Task: estimate the ωB97M-V//ωB97X-D3(BJ) result for the gas-phase dissociative ionization e⁻ + Co(CO)2(NO)(OH2) → Co(CO)2(NO)⁺ + H2O + 2 e⁻ (remark: not checked against measurements; spin-contaminated).
Answer: thermodynamic threshold energy at 0 K 7.80 eV

Task: estimate the rev-vdW-DF2//r2SCAN+rVV10 result for the reaction HfCl4 → HfCl3* + Cl* at a full inhibitor layer of acetic acid (bound by AcOH → C2H3O* + O* + ½ H2; 3.9 per nm²) on clean Mo(110) (1.54 nm² supercell) (remark: not checked against measurements).
Answer: energy of the adsorbed products relative to the separated reactants -1.99 eV

Q: What does PBE0-D3(BJ)//ωB97X-D3(BJ) give for the gas-phase dissociative electron attachment e⁻ + BCl2(OMe) → BCl(OMe)⁻ + Cl (remark: not checked against measurements)?
A: The thermodynamic threshold energy at 0 K is 4.32 eV.

Task: estimate the r2SCAN result for substitutional Ag on the W site in amorphous W2N (avg. over sites) (remark: not checked against measurements; a learned potential made the glass).
Answer: substitutional formation energy referenced to bulk Ag and bulk W 1.41 eV

Task: estimate the HSE06 on r2SCAN geometries result for an O atom (bonded to 2 Ga and 1 Zn at 1.79 to 2.08 Å) in non-crystalline Ga-Zn oxide of metal composition Ga:Zn = 2:1 (quenched structure 1, no defects) (remark: such values missed their lab check; a learned potential made the glass; the sign means little, as η is near 1).
Answer: NQCC C_Q for ¹⁷O -3.98 MHz

Task: estimate the PBE0-D3(BJ) result for gaseous Ti(SiMe3)Cl3.
Answer: coordination bond length Ti-Si, central atom to ligand 2.562 angstrom, coordination bond length Ti-Cl, central atom to ligand 2.183 angstrom, intrinsic atomic orbital charge on the central Ti 1.05 e and Bader partial charge on the Ti centre 1.67 e

Task: estimate the ωB97M-V//ωB97X-D3(BJ) result for the gas-phase dissociation ZnMeI⁺ → ZnI⁺ + CH3 (remark: not checked against measurements).
Answer: reaction energy for dissociation at 0 K 2.10 eV

Task: estimate the DD-PBE0 on HSE06 geometries result for Hf-site Mo in m-hafnium oxide (charge +1, spin 1/2, about C1 symmetry, nucleus: Hf with 7 O at 2.03 to 2.24 Å, 3.29 Å from the atom with the most spin) (remark: hardly checked against measurements for such a metal; the isotropic part lacks core polarization).
Answer: A_iso(¹⁷⁷Hf) 9.21 MHz and dipolar ¹⁷⁷Hf hyperfine coupling constant T (A∥ = a_iso + 2T) 0.52 MHz

Task: estimate the PBEsol result for wurtzite Al0.75Sc0.25N in which Hf replaces 8.33% of the cations and C replaces 8.33% of the anions (zero pressure, single Al32Sc12Hf4C4N44 SQS realization, uniform (no nucleation or domain walls) switching through the layered hexagonal structure) (remark: not checked against measurements).
Answer: polarization switching barrier 64.4 meV per formula unit, energy offset of the reversed-polarization state from the starting state, without dopant migration 17.3 meV per formula unit and half the switched polarization along c 99.6 μC cm⁻²

Task: estimate the rev-vdW-DF2 result for CH3N(CH3)CH2CN(CH)CH3 adsorbed on Al/Co-terminated CoAl(110).
Answer: q_ads (Bader) -0.61 e, adsorption-induced work function change at a coverage of one adsorbate per 0.91 nm² -1.89 eV and highest harmonic vibrational frequency of the adsorbate 3057 cm⁻¹

Task: estimate the ωB97M-V/SMD//B3LYP-D4 result for the aqueous cleavage of the Sn-O bond of Sn(CH3)(OH)2-OSn(OH)2CH3 (a cluster model of a tin-oxo resist) by HF (3 further explicit waters, etchant at 1 mol/L, a path on which the metal first binds the new group) (remark: this method missed its lab check; the metal has fewer neighbors than in many solids, so may react far more easily than its film; the metal may hold too few waters; ωB97M-V's barriers on metals are below measured ones; forms with a further bridge, which can be much lower, were left out).
Answer: free energy of activation ΔG_act (25 °C, max. rise from reactants or any prior minimum) 46.9 kJ/mol and lg(k/s⁻¹) per bond from Eyring theory at 25 °C and c(etchant) = 1 mol/L 4.6

Task: estimate the r2SCAN with semicore states result for an In atom (bonded to 5 O at 2.06 to 2.29 Å) in amorphous In-Ga-Zn oxide (In:Ga:Zn = 1:1:2) (defect-free, quenched sample 3) (remark: such values missed their lab check, which had only other elements; a learned potential made the glass).
Answer: C_Q (e²qQ/h) of ¹¹⁵In -316 MHz

Task: estimate the r2SCAN+rVV10 result for a proton bound to O at the 180° domain wall on (010) in polar orthorhombic (Pca21) HfO2 (with the tetragonal pattern reversed and the polar layers in register, which is locally Pbca, charge +1, defect at (0.25, 0.75, 0.25) of the non-polar parent's cell, 3-fold O site, one defect per 53 Å² of wall, wall moving with oxygen crossing the cation plane) (remark: not checked against measurements).
Answer: intrinsic domain-wall motion barrier (no defect) for the same wall area 0.826 eV

Q: What does PBEsol on r2SCAN+rVV10 geometries give for SrTiO3 with the perovskite structure ((110) film clamped to the lattice of SrNbO3, space group Cc, pseudocubic axes a ≤ b) (remark: not checked against measurements)?
A: The average BEC of Sr along a is 2.54 e, the ⟨Z*bb⟩ of Sr is 2.54 e, the mean strontium Born dynamical charge along c is 2.60 e, the average BEC of Ti along a is 6.58 e, the ⟨Z*bb⟩ of Ti is 6.58 e and the mean titanium Born dynamical charge along c is 5.86 e.

Q: What does transition-state theory on optB88-vdW//r2SCAN+rVV10 give for HfCl4 adsorbed on a full inhibitor layer of (dimethylamino)trimethylsilane (bound by SiMe3(NMe2) + H* → SiC3H9* + C2H7N; 2.7 per nm²) on a-WO3 surface (4.1 OH nm⁻²) representing the native oxide of tungsten (1.46 nm² surface unit cell, gas-phase pressure of 10 Pa) (remark: not checked against measurements; one patch of a glass that a learned potential made; with estimated vibrations)?
A: The log₁₀ of the equilibrium fractional surface coverage of the undissociated molecule at 250 °C, reactions excluded is -8.2.

Q: What does r2SCAN give for the substitutional-interstitial Mo-O pair (Mo on the Al site) in copper dialuminide (space group I4/mcm) (θ phase structure, 96-site supercell, 3.68 Å apart, sharing 1 host neighbour, O beside 4 Al)?
A: The shortest oxygen-aluminum distance is 1.91 angstrom.

Task: estimate the transition-state theory with Eckart tunneling on r2SCAN-D4//ωB97X-D3(BJ) result for the gas-phase reaction Ru(C2H5)Cp(CO) + C6H5OH → RuH(OC6H5)(C2H5)Cp(CO) (second reactant: a molecular model of a phenolic hydroxyl; surface modeled: an oxidised carbon mask, or a resist) (remark: not checked against measurements).
Answer: log₁₀[k∞(100 °C)/(cm³ molec⁻¹ s⁻¹)] -23.6, log₁₀[k∞(200 °C)/(cm³ molec⁻¹ s⁻¹)] -22.0, log₁₀[k∞(300 °C)/(cm³ molec⁻¹ s⁻¹)] -21.0 and log₁₀[k∞(400 °C)/(cm³ molec⁻¹ s⁻¹)] -20.2

Q: What does PBE0-D3(BJ) on r2SCAN+rVV10 geometries give for the reaction Si-CH3 + CH3OH → Si-OCH3 + CH4 of one molecule with one Si-CH3 bond in hydrogenated amorphous silicon carbonitride (SiCN:H) with 39% H (modelled as Si36N22C28H54) (lowest found in a search over such bonds) (remark: barely checked against measurements; the glass is a bond-switching model; probably about 0.2 eV too low, to judge by coupled cluster on molecules)?
A: The transition state energy ETS (referenced to the free gas and pristine glass) is 1.31 eV.

Q: What does scalar-relativistic r2SCAN give for a neutral Co atom interacting with a neutral Lu atom in vacuum (lowest-energy state found, zero impact parameter, as a function of c.m. collision energy) (remark: not checked against measurements; r2SCAN's free Co atom has a configuration that isn't the lowest in CCSD(T))?
A: The minimum internuclear distance at a collision energy of 1 eV is 1.612 angstrom, the minimum internuclear distance at a collision energy of 3 eV is 1.544 angstrom, the minimum internuclear distance at a collision energy of 10 eV is 1.414 angstrom, the minimum internuclear distance at a collision energy of 30 eV is 1.248 angstrom and the minimum internuclear distance at a collision energy of 100 eV is 1.033 angstrom.

Q: What does scalar-relativistic LDA give for an isolated pair of neutral Si and Cd atoms (lowest electronic state found, head-on collision, by centre-of-mass energy) (remark: not checked against measurements)?
A: The minimum internuclear distance at a collision energy of 1 eV is 1.891 angstrom, the minimum internuclear distance at a collision energy of 3 eV is 1.761 angstrom, the minimum internuclear distance at a collision energy of 10 eV is 1.534 angstrom, the minimum internuclear distance at a collision energy of 30 eV is 1.281 angstrom, the minimum internuclear distance at a collision energy of 100 eV is 1.010 angstrom and the minimum internuclear distance at a collision energy of 300 eV is 0.783 angstrom.

Q: What does HSE06 on r2SCAN+rVV10 geometries give for barium titanium oxide (Ba3Ti2O7) (space group Fmm2)?
A: The computed VBM–CBM gap is 3.78 eV.

Q: What does r2SCAN give for O-site S neighboring F at an interstitial site in alpha-quartz silica (space group P3221) (in the q = +1 charge state) (remark: such values missed their lab check; the frozen core may make Si's shifts 10 to 20% too large)?
A: The initial-state Si 2p BE shift vs. pristine bulk (one atom, 2.3 Å from defect center) is 1.60 eV, the initial-state Si 2p BE shift vs. pristine bulk (one atom, 2.4 Å from defect center) is 1.51 eV, the silicon 2p initial-state core-level shift (CLS) in binding energy with respect to the pristine crystal, for the one atom with the lower value among 2 inequivalent types 3.0 Å from the center of the defect is 0.74 eV, the initial-state chemical shift of the silicon 2p binding energy, referenced to the perfect lattice, for the atom with the higher value of 2 distinct kinds lying 3.0 Å from the centre of the defect is 1.03 eV and the initial-state Si 2p BE shift vs. pristine bulk (one atom, 3.1 Å from defect center) is 0.91 eV.

Task: estimate the LAK on r2SCAN geometries result for an O atom (neighbours Ga at 1.85 Å (which has 4 O), Ga at 1.89 Å (4 O), In at 2.15 Å (6 O); 2.51 Å from the defect) at an O vacancy (charge +2; the missing O was bonded to 2 Ga and 1 Zn; nearest metals Zn at 1.6 Å, Ga at 2.3 Å, Ga at 2.3 Å, Ga at 2.6 Å and Ga at 3.2 Å) in amorphous InGaZnO4 (remark: such values missed their lab check; a learned potential made the glass).
Answer: NQCC C_Q for ¹⁷O 4.03 MHz and electric field gradient asymmetry parameter 0.51

Q: What does PBE0-D3(BJ)//ωB97X-D3(BJ) give for the gas-phase dissociative electron attachment e⁻ + Sn(OMe)3 → Sn(OMe)2 + OCH3⁻ (remark: not checked against measurements)?
A: The thermodynamic threshold energy at 0 K is -0.25 eV.

Q: What does ωB97M-V//ωB97X-D3(BJ) give for gaseous FeH2 (name: iron dihydride)?
A: The energy change on relaxation and rearrangement of the cation after vertical ionization is -2.54 eV and the change in anion energy upon geometry optimization from the neutral structure is 0.00 eV.

Task: estimate the transition-state theory on optB88-vdW//r2SCAN+rVV10 result for the reaction O-H* + Ru(tmm)(CO)3 → O-Ru(CO)3(tmm·H)* (Ru(tmm)(CO)3 = tricarbonyl(trimethylenemethane)ruthenium) at a full inhibitor layer of acetylacetone (enol) (bound by Hacac + OH* → C5H7O2* + H2O; 3.6 per nm²), less one molecule per cell, on OH-terminated amorphous Al2O3 (7.2 OH nm⁻²) (1.11 nm² surface unit cell, gas-phase pressure of 10 Pa) (remark: not checked against measurements; an unconfirmed saddle; one patch of a glass that a learned potential made; the product can fall back, so it assumes a further step that takes 1 s; the slab has a lower form; with estimated vibrations).
Answer: log10 of the net rate per site in s⁻¹ at 150 °C, ignoring competing reactions -16.2, log10 of the net rate per site in s⁻¹ at 250 °C, ignoring competing reactions -15.8 and log10 of the net rate per site in s⁻¹ at 350 °C, ignoring competing reactions -15.5

Task: estimate the HISS result for V_O defect in the interface region of Si4O5N2 on Si(001) (0.3 Å into the amorphous Si4O5N2 from interface 1, total charge 0, reaction: Si-Si + NH3 → Si-NH2 + H-Si) (remark: one path at one site in one model; an end point may not be fully relaxed; the path dips below its start; not checked against measurements).
Answer: relative energy of the initial state (zero: separated neutral site and NH3 gas molecule) -0.05 eV

Task: estimate the HSE06 result for Ta at an interstitial site in HZO (space group Cmmm) (remark: a lower state may be missing; an unsure finite-size correction; a charge may not be stable; this method missed its lab check on levels).
Answer: full width at half maximum of the emission band at 300 K for hole capture at charge +4 0.71 eV

Task: estimate the r2SCAN+rVV10 result for an isolated W adatom on one Zn layer pseudomorphic with Cu(100) (remark: not checked against measurements; the adatom is metastable, as it's lower once it enters or rearranges the surface; functionals disagree on its spin; the added element's arrangement is assumed).
Answer: Ea for hopping along the fast-diffusion direction 0.556 eV and activation energy for adatom exchange with a surface atom 0.104 eV

Q: What does LAK + Landauer transport give for the Ru(0001)/F/Ru(0001) sandwich (hcp Ru, 7 F atoms per nm²) (lower layer first, close-packed rows parallel) (remark: the same calculation in r2SCAN missed its lab check on sharp joins of pure metals; an idealized interface)?
A: The ASR (area-specific resistance) is 0.670 fΩ m², the 1 − T̄ (T̄ = mean electron transmission probability) is 53.3 % and the Landauer–Büttiker conductance per unit area is 0.7966 ×10¹⁵ S/m².

Q: What does ωB97M-V/SMD//B3LYP-D4 give for the first transition state in the aqueous cleavage of the Si-O bond of Si(OH)2-O in the ring Si(OH)2O(SiH2O)2 (a cluster model of strained SiO2) by water (helped by H3PO4) (3 further explicit waters, etchant at 1 mol/L, associative path; at this point: Si-O forms)?
A: The Wiberg bond index of the Si–O bond to the leaving group is 0.61, the IAO charge on the central Si atom is 1.89 e, the charge of the departing O atom in the intrinsic atomic orbital basis is -1.00 e and the Wiberg bond order of the Si–O bond being formed is 0.20.

Task: estimate the B2GP-PLYP-D3(BJ)//ωB97X-D3(BJ) result for gas-phase negative ion formation via e⁻ + GeClBr3 → GeBr3 + Cl⁻ (remark: not checked against measurements).
Answer: thermodynamic threshold energy at 0 K 0.11 eV